tetragonal Zr2Si (space group I4/mcm), interstitial nitrogen atom neighboring a zirconium vacancy
functional: RPBE
remark: not checked against measurements
ΔE_f relative to the most stable N site (Zr-rich limit set by E_f = 0 for a native defect): 4.47 eV
ΔE_f relative to the most stable N site (Si-rich limit set by E_f = 0 for a native defect): 2.45 eV
formation energy relative to the most stable N site, at the midpoint of the chemical potential range: 3.37 eV

orthorhombic Al6Re (space group Cmcm), interstitial nitrogen atom neighboring an aluminum vacancy, vacancy on the 8g Al site, in a hole beside the vacant site
functional: DFT-PBEsol
remark: not checked against measurements
ΔE_f relative to the most stable N site (Al-rich limit set by E_f = 0 for a native defect): 2.45 eV
ΔE_f relative to the most stable N site (Re-rich limit set by E_f = 0 for a native defect): 1.91 eV
formation energy relative to the most stable N site, at the midpoint of the chemical potential range: 2.12 eV

AuAl (space group P21/m), rearranged defect that began as N on Au's site, begun on the 2e Au site whose nearest neighbor is Al at 2.59 Å, cell with β = 92°
functional: DFT-r2SCAN
remark: not checked against measurements; a lower pair with a displaced host atom isn't counted; a host atom left its site as it relaxed
ΔE_f relative to the most stable N site (Au-rich limit set by E_f = 0 for a native defect): 0.09 eV
ΔE_f relative to the most stable N site (Al-rich limit set by E_f = 0 for a native defect): 0.09 eV
formation energy relative to the most stable N site, at the midpoint of the chemical potential range: 0.09 eV

hexagonal Zr4Al3 (space group P6/mmm), interstitial nitrogen atom neighboring a zirconium vacancy, vacancy on Zr Wyckoff site 2d
functional: DFT-PBEsol
remark: not checked against measurements; probably only metastable against splitting into two defects
ΔE_f relative to the most stable N site (Zr-rich limit set by E_f = 0 for a native defect): 4.05 eV
ΔE_f relative to the most stable N site (Al-rich limit set by E_f = 0 for a native defect): 2.86 eV
formation energy relative to the most stable N site, at the midpoint of the chemical potential range: 3.46 eV